According to DD-RSH-CAM with spin-orbit coupling, Tl3BO3 [P6_3/m, No. 176] has a computed DD-RSH-CAM minimum direct gap minus fundamental gap of 0.17 eV.
At the derived from HSE06, and from the study of doping limits (r2SCAN, against HSE06's band edges) level, CuZn2GaS4 [Cm, No. 8] shows a separation of the n-type and p-type Fermi-level pinning energies of 1.05 eV.
At the HSE06 with spin-orbit coupling where it matters, over all directions level, BaO3 [Aea2, No. 41] shows a CBM effective mass of 1.20 m_e.
According to r2SCAN+rVV10, the (131) surface of HfTi2Ge [Cmcm] has a specific surface energy of 2.13 J m-2.
At the r2SCAN+rVV10 level, ZrVO4 [P2/c] shows a vertical energy gap from the conduction band edge to the next band up of 0.54 eV, a smallest energy separation to the next band among states near the valence band maximum of 0.09 eV, an effective hole mass mh* along the direction of smallest mass of 1.42 m_e, a mh* along the heaviest direction of 3.59 m_e, a depth of the highest opposite-spin valence state below the valence band maximum of 2.31 eV and a VB1–VB2 splitting at the VBM of 0.49 eV.
According to r2SCAN+rVV10, a (100)-oriented La3B2N4 surface [Immm, No. 71] has a work function of 3.11 eV.
According to r2SCAN, a (001)-oriented Cu3NbTe2S2 surface [Cmm2, No. 35] has a specific surface energy of 0.46 J m-2.
According to r2SCAN, PrCu2Ge2 [I4/mmm, No. 139] has a bulk elastic modulus of 106 GPa.
According to r2SCAN, Sr4Pd3Ge [Pmm2, No. 25] has a crystal density of 5.43 g/cc, an energy relative to the most stable decomposition products of 43 meV/atom, a cohesive energy of 3.54 eV atom⁻¹ and a density of states at the Fermi energy of 0.47 per eV per atom.
According to r2SCAN, Ti6BeTe2 [P-62m, No. 189] has a bulk elastic modulus of 119 GPa.
According to r2SCAN, monoclinic Cu2GeS3 [Cc, No. 9] has a bulk elastic modulus of 82 GPa.
At the HSE06 level, NaFeSnO4 [Pmc21] shows a maximum local magnetic moment of 4.07 μ_B and a μ0M of 0.74 T.
At the r2SCAN+rVV10 level, TiAsTe [Immm, No. 71] shows a G of 73 GPa and a modulus of elasticity in tension of 173 GPa.
According to r2SCANh, Zn15PdO16 [Cm, No. 8] has a volume per atom of 11.9 A^3/atom.
According to r2SCAN+U, wolframite-type NiMoO4 [P2/c, No. 13] (elements: metals) has a minimum anti-site pair energy of 3.59 eV.
According to r2SCAN, a (101)-oriented Na4PbO4 surface [P-1, No. 2] has an ionization potential of 4.75 eV.
According to r2SCAN, DyCoSi2 [Cmcm, No. 63] (remark: −2.43 eV on another face) has a sulfur adsorption energy calculated with the r²SCAN functional of -2.17 eV.
According to G₀W₀@r2SCAN, CaAg2Se2 [P-3m1, No. 164] has a computed G₀W₀ quasiparticle band gap of 1.67 eV.
According to r2SCAN, a (1-11)-oriented Y16Al15VO48 surface [P-1, No. 2] has a specific surface energy of 1.64 J m-2.
At the derived from a search for surface states (r2SCAN) level, SrB2S4 [P2_1/c, No. 14] shows a bulk bandgap retention at the surface with a semilocal functional of 100 %.
According to HSE06, Ca4SnN4 [P-1, No. 2] has a heat of formation of -0.70 eV atom⁻¹.
According to r2SCAN, TiFe2Co5 [Pbam, No. 55] has a maximum local magnetic moment of 2.98 μ_B, a μ0M of 1.61 T, a modulus of the electron spin polarization P(EF) of 37 % and a magnetic energy difference ΔE = E_other − EFM (lowest-energy other order) of 143 meV per magnetic atom.
At the r2SCAN level, the (0001) surface of K6PtSb2 [R-3m] (remark: on (0001), C next to K, H to Sb) shows a r2SCAN energy of CH4 fragments coadsorbed on neighboring sites of 0.90 eV.
According to r2SCAN, against HSE06's band edges, a copper substitutional on magnesium (Cu_Mg) in MgV2O6 [C2/m, No. 12] has a donor ionization energy ΔED from the conduction band edge of 3.08 eV, an acceptor transition level relative to the valence band maximum of 2.86 eV, an energy separation between the deepest defect level and the nearest band edge of 1.36 eV, a defect emission peak energy of 2.34 eV and a defect capture barrier Eb (classical) of 2.63 eV.
At the r2SCAN level, K4Hf5O12 [P-3m1, No. 164] (remark: with most of the surface rearranged) shows an elongation of the Wulff shape of 1.13, an equilibrium crystal shape (ECS) flatness of 1, a percentage of total facet area from the dominant form in the equilibrium morphology of 39 %, a mean surface energy of the equilibrium morphology of 1.07 J m-2, a formation energy of a 5 nm nanoparticle of -3.114 eV atom⁻¹ and a particle sphericity from the Wulff construction of 0.93.
At the r2SCAN+D4 level, As4Se2S3 [C2/c] shows a heat of formation of -0.07 eV atom⁻¹.
At the HSE06+D3 level, NbTe16Se7O56 [Cm, No. 8] shows a computed VBM–CBM gap of 0.00 eV.
At the the study of doping limits (r2SCAN, against HSE06's band edges) level, MgZn2As2 [P-3m1] shows a p-type dopability limit above the valence band edge of -0.61 eV and an n-type dopability limit below the conduction-band minimum (CBM) of 0.09 eV.
At the r2SCAN level, GaAl3P4 [P-43m, No. 215] shows a crystal density of 2.79 g/cc, an energy relative to the most stable decomposition products of 3 meV/atom and a cohesive energy of 4.09 eV atom⁻¹.
At the HSE06 level, CdSb2O6 [P-31m, No. 162] shows a computed smallest direct gap of 3.87 eV.
According to r2SCAN, K2ZnTiO4 [Pca2_1, No. 29] has a volume per atom of 15.8 A^3/atom.
According to r2SCANh, Al2CTe [I-42d, No. 122] has a volume per atom of 18.6 A^3/atom.